Calculated properties

4H-carborundum (space group P6_3mc), C–F defect pair (C_{Si}–F_{i}), at the h site of Si, total magnetic moment 0 μ_B for q = +1 and 1 μ_B for q = 0 / HSE06 (remark: one charge is never the lowest (negative U)) / mass-weighted displacement ΔQ between the charge states (+1/0): 1.16 amu^½ Å / largest displacement of an atom between the charge states (+1/0): 0.18 Å